Computed values

We ran DFT (r2SCAN) on Si: the Si(001) surface with 1 N, 2 O and 2 H added, structure 2b728a and found that its energy relative to the starting structure is -4.67 eV.
When HfO2: monoclinic HfO2 with 3 C, 1 F and 1 H added, and 3 O removed, in charge state +2, structure 98a513 is calculated with PBEsol, the energy relative to the starting structure is 0.02 eV.
We ran PBEsol on GaN: the GaN(10−10) surface with 2 Cl and 1 H added, structure 736fba and found that its energy relative to the starting structure is 0.27 eV.
We ran DFT (r2SCAN) on SiC: 4H-SiC with 3 C added and 1 Si removed, structure 1ddd65 and found that its energy relative to the starting structure is -5.16 eV.
When Al2O3: α-Al2O3 with 1 O and 1 H added, in charge state −1, structure 3e3e68 is calculated with PBEsol, the energy relative to the starting structure is 0.35 eV.
We ran PBEsol on InP: InP with 1 P, 1 Si, 1 Zn and 1 H added, and 2 In removed, structure 84cbf9 and found that its energy relative to the starting structure is -0.50 eV.
When configuration 203104 of 2 Si and 2 H on Cu(111) is calculated with DFT (r2SCAN), the energy relative to the starting structure is -1.44 eV.
When Ge: germanium with 1 O, 2 P and 1 H added, and 2 Ge removed, in charge state +1, structure be936c is calculated with DFT (r2SCAN), the energy relative to the starting structure is 0.44 eV.
We ran DFT (r2SCAN) on InAs: the InAs(110) surface with 1 O and 1 Si added, structure 1be252 and found that its energy relative to the starting structure is -0.78 eV.